According to rev-vdW-DF2, the reaction Ru(Me-amd)2(CO)2* → Ru(CH3NC(CH3)NCH2)(Me-amd)(CO)2* + H* on Al/Ru-terminated RuAl(110) (Me-amd: N,N'-dimethylacetamidinate) (remark: this method missed its lab check) has an activation energy from the adsorbed reactant of 0.30 eV and a transition-state energy relative to the gas-phase reactant of -3.99 eV.

At the r²SCAN+rVV10//rev-vdW-DF2 level, CHCCHCC(a) → CHCCHC(a) + C(a) on the iridium (100) surface (remark: the same calculation in rev-vdW-DF2 missed its lab check) shows an activation energy from the adsorbed reactant of 1.31 eV.